Computed values

## RbHO (Cmc21)
HSE06 results
calculated band gap E<sub>g</sub>: 5.32 eV

## Ag<sub>2</sub>HgSnSTe<sub>3</sub> (Cm), P = 4 GPa
PBEsol results
remark: doubtful: the gap is so narrow that the bands may be crossed or inverted
calculated band gap E<sub>g</sub>: 0.12 eV

## Al<sub>3</sub>As<sub>2</sub>Sb (Imm2)
HSE06 results
calculated band gap E<sub>g</sub>: 1.71 eV

## FePTe (P2<sub>1</sub>/c), lattice fixed to that of FeAsTe
PBE0 results
calculated band gap E<sub>g</sub>: 2.60 eV

## Hg<sub>2</sub>Mg<sub>2</sub>Se<sub>3</sub>Te (P-4m2)
r²SCANh results
calculated band gap E<sub>g</sub>: 1.08 eV

## GaAl<sub>2</sub>BP<sub>4</sub> (P3m1), under biaxial strain of +1.5% in the (0001) plane
DD-r²SCANH results
calculated band gap E<sub>g</sub>: 1.44 eV

## HgZn3Se2Te2 (Cm)
LDA results
calculated band gap E<sub>g</sub>: 0.19 eV

## Mg4Hg2Se2TeS3 (C2)
rev-vdW-DF2 results
calculated band gap E<sub>g</sub>: 1.20 eV

## Ag<sub>3</sub>TlTiS<sub>4</sub> (P-43m)
HSE06 results
calculated band gap E<sub>g</sub>: 2.48 eV

## CsYSSe (R3m), lattice fixed to that of CsScSSe
MS-B86bl results
calculated band gap E<sub>g</sub>: 2.13 eV

## RhCuAl<sub>4</sub> (R-3m)
HSE06 results
calculated band gap E<sub>g</sub>: 0.00 eV

## 2H-zinc monosulfide
HSE06 results
calculated band gap E<sub>g</sub>: 3.31 eV
experiment: band gap 3.91 eV (2H, 2 K, gap at Gamma)